First-principles data

At the HSE06 level, Br<sub>6</sub>KU (space group Cc) shows a calculated E<sub>g</sub>^dir of 2.93 eV. At the HSE06 level, dibasic lead sulfate (Pb<sub>3</sub>O<sub>2</sub>(SO<sub>4</sub>)) (space group P2<sub>1</sub>/m) shows a calculated E<sub>g</sub>^dir of 3.94 eV, a calculated band gap including spin-orbit coupling of 3.70 eV and a calculated smallest same-k valence-to-conduction gap with SOC of 3.76 eV.